First-principles data

Q: What does r²SCAN+SOC give for PtTa(001) (Pmma, #51) (19.9 Å film)?
A: The mean density of states in a window of roughly ±0.2 eV centred on EF is 0.782 states/eV per atom.

Task: estimate the mBEEF result for NiBa2P(11-20) (R3m, #160) (6.1 Å film) (remark: doubtful: it includes the strain energy of another functional's geometry).
Answer: E_surf 0.39 J/m2

Q: What does r²SCAN+D3(BJ) give for Mo on the W site (site 3 of 3) in ReW3Se8 (Pmm2, #25) (1 in 6)?
A: The substitution energy is -0.44 eV.

Q: What does TM give for Ta2Pt (I4/mmm)?
A: The mean density of states in a window of roughly ±0.2 eV centred on EF is 0.976 states/eV per atom and the average vF is 3.819 10⁵ m/s.

Task: estimate the PBEsol result for CdPb2SeTe2 (P3m1, #156).
Answer: K0 51 GPa

Task: estimate the rVV10 result for Se on the S site (site 7 of 10) in MoNbTa3S10 (Cm, #8) (1 in 30) (remark: doubtful: the average over energy may be far from the value at the Fermi level itself, and can even change the other way).
Answer: mean density of states in a window of roughly ±0.4 eV centred on EF 0.552 states/eV per atom

Q: What does r2SCAN give for Re2Zr13Te12 (P1, #1) (close pair)?
A: The mean density of states in a window of roughly ±0.4 eV centred on EF is 0.570 states/eV per atom and the defect–defect interaction energy (negative if attractive) is 1.015 eV.

Task: estimate the vdW-DF result for FeLuNO (P4/mmm, #123) (remark: doubtful: it includes the strain energy of another functional's geometry).
Answer: E_f -1.59 eV per atom

Task: estimate the HISS result for GaNi2Ca(10-10) (P63/mmc, #194) (3.5 Å film).
Answer: calculated band gap Eg 0.00 eV

Q: What does r²SCAN+rVV10 give for Co on the Ru site in AuRu2La5 (Fmmm, #69) (1 in 8)?
A: The mean density of states in a window of roughly ±0.4 eV centred on EF is 0.899 states/eV per atom.

Q: What does rev-vdW-DF2 give for CdSnAs2 (P-4m2)?
A: The average volume per atom is 28.9 Å^3/atom.

Task: estimate the r2SCAN result for Li on the Ti site (6-fold site) in alpha-Ti3C2Si (5.56% Li).
Answer: cell length a 3.076 angstrom, c lattice constant 17.70 angstrom, average of the 6 shortest interatomic distances from the doping site 2.275 angstrom and ΔV_atom/V_atom 0.638 %